| compound | space group | system | theory | result |
|---|---|---|---|---|
| Gd0.625Y0.375NbO4 | C2/c | random alloy | r²SCAN | ΔH$_{mix}$ 0.6 meV per atom; net spin moment m$_s$ 0.00 μB per atom |
| Ni$_{0.75}$Mg$_{0.25}$TiO$_3$ | R-3, rhombohedral | configurationally random alloy | r2SCAN+U | ΔH$_{mix}$ -0.9 meV per atom; solid-solution interaction parameter W -0.025 eV per shared site; net spin moment m$_s$ 0.00 μB per atom |
| Lu2Ru1.5Ti0.5O7 | Fd-3m | random alloy | r²SCAN | ΔH$_{mix}$ 6.8 meV per atom; solid-solution interaction parameter W 0.199 eV per shared site; net spin moment m$_s$ 0.00 μB per atom; volume in excess of the Vegard's law prediction 0.0 % |
| ZnCr$_{1.5}$Fe$_{0.5}$O$_4$ | Fd-3m, cubic | configurationally random alloy | r2SCAN+U | ΔH$_{mix}$ 0.5 meV per atom; solid-solution interaction parameter W 0.010 eV per shared site; net spin moment m$_s$ 0.00 μB per atom; volume in excess of the Vegard's law prediction 0.0 % |
| Ni0.75Mg1.25V2O7 | P21/c | random alloy | r2SCAN+U | ΔH$_{mix}$ 0.1 meV per atom; solid-solution interaction parameter W 0.002 eV per shared site; net spin moment m$_s$ 0.00 μB per atom |